First-principles data

BLYP predicts that rhombohedral Pb₂CdSnS₄ (space group R3m, no. 160) has a formation energy of -0.5 eV/atom.

PBEsol predicts that orthorhombic ZnCd₃SSe₂Te (space group Amm2, no. 38) has a shear modulus (Hill average) of 16.46 GPa, a Young's modulus (Hill average) of 44.56 GPa, a highest zone-centre vibration of the computed cell of 244.1 cm⁻¹, an energy of mixing from Cd4SSe2Te and Zn4SSe2Te in the Amm2 structure of 40.06 meV/atom, a Poisson's ratio (Hill average) of 0.353 and a longitudinal speed of sound in a polycrystal of 3.629 km/s.

DD-PBE0 gives Li2SrSnTe2Se2 (space group Fmm2) a calculated band gap of 2.1 eV.

PBEsol+D3(BJ) gives cubic Ba₂ZnSn (space group Fm3̄m, no. 225) a shear modulus (Hill average) of 18.80 GPa, a Young's modulus (Hill average) of 47.27 GPa, an elastic constant C11 of 48.23 GPa, an elastic constant C12 of 24.62 GPa, an elastic constant C44 of 25.68 GPa and a Poisson's ratio (Hill average) of 0.258.